Calculated properties

Calculations on ordered Cd₀.₅Zn₀.₅Se₀.₅Te₀.₅ (112̄0) [R3m] (thickness t = 4.4 Å) with DFT-PBE yield a valence band maximum below the vacuum level of 5.60 eV.
Calculations on a (112̄0)-cut slab of molybdenum diboride (MoB₂) (around 11 Å in thickness) with rev-vdW-DF2 yield a density of electronic states g(E) within roughly 0.2 eV on either side of the Fermi level of 0.508 states/eV per atom.
Calculations on PdNiSn₂ (1 0 0) [Pmn2₁] (thickness t = 5.8 Å) with DFT-PBEsol yield a density of electronic states g(E) within roughly 0.2 eV on either side of the Fermi level of 0.574 states/eV per atom.
With DFT-PBE, we obtain for a Fe_Co center in B20 cobalt monogermanide (on 1 of 16 sublattice sites) (remark: doubtful: the moment doesn't fit the electron count, so bands are partly filled on this k-mesh) a cell spin magnetic moment of 1.96 μ_B and a maximum spin magnetic moment on a single atom of 1.127 μ_B.
With DFT-PBE, we obtain for a Pb_In center in ordered InGa₀.₅Al₀.₅O₃ [P6̄m2] (on 1 of 6 sublattice sites) a unit-cell edge length a of 3.351 Å, a unit-cell edge length c of 12.19 Å, a mean distance between the dopant and its 6 nearest neighbours of 2.354 Å and a ΔV_atom/V_atom of 2.148 %.
Calculations on a two-dimensional structure of niobium oxide diiodide (NbOI₂) [C2] (1-layer) with PBE+D3(BJ) yield a mean nearest-neighbour distance of 2.347 Å, a geometric thickness (center to center of the outermost atoms) of 4.600 Å, a unit-cell edge length a of 3.887 Å and a lattice constant b of 7.490 Å.
Calculations on rutile vanadium dioxide with r2SCAN+rVV10 yield a magnetic moment per atom of 0.33 μB per atom.
Calculations on the (112̄0) facet of titanium phosphide (TiP) [P6₃/mmc] (thickness t = 3.5 Å) with DFT (LDA) (remark: doubtful: it includes the strain energy of another functional's geometry) yield a surface energy per unit area of 1.63 J m⁻².
With DFT-r2SCAN, we obtain for In2Ga2AlP5 [R3m] a theoretical lowest direct band-gap energy E_dir of 1.361 eV.
Calculations on LaIrP (1 1 0) [I4₁md] (thickness t = 4.4 Å) with DFT-PBE yield a density of electronic states g(E) within roughly 0.2 eV on either side of the Fermi level of 0.579 states/eV per atom.
Calculations on CSi₂ (1 0 0) [Imm2] (thickness t = 9.7 Å) with DFT-PBE yield a mean nearest-neighbour distance of 1.950 Å, a film thickness t from the outermost nuclear positions of 9.315 Å and a shortest nearest-neighbor distance of 1.805 Å.
Calculations on a neutral V_O center (site 3 of 4) in ordered Ba₀.₅Sr₀.₅TiO₃ [P4mm] (30-atom supercell) with DFT-PBE (remark: doubtful: the moment doesn't fit the electron count, so bands are partly filled on this k-mesh) yield a cell spin magnetic moment of 1.397 μ_B and a maximum spin magnetic moment on a single atom of 0.141 μ_B.
Calculations on a neutral Te_Nb center in NbWTe₄ [P6̄m2] (24-atom supercell) with DFT-PBEsol yield a density of electronic states g(E) within roughly 0.4 eV on either side of the Fermi level of 0.404 states/eV per atom.
Calculations on an As_S center (site 3 of 3) in TaMoS₃Se [P3m1] (16.7% As doping) with rev-vdW-DF2 (remark: doubtful: the average over energy may be far from the value at the Fermi level itself, and can even change the other way) yield a density of electronic states g(E) within roughly 0.4 eV on either side of the Fermi level of 0.391 states/eV per atom.
With DFT-PBEsol, we obtain for a neutral Al vacancy (site 8 of 8) in Al4P3As [Pm] (32-atom cell) (remark: doubtful) a cell spin magnetic moment of 0.254 μ_B and a maximum spin magnetic moment on a single atom of 0.031 μ_B.
With TPSS, we obtain for HfZrTi₄N₆ [C2/m] a density of electronic states g(E) within roughly 0.4 eV on either side of the Fermi level of 0.378 states/eV per atom.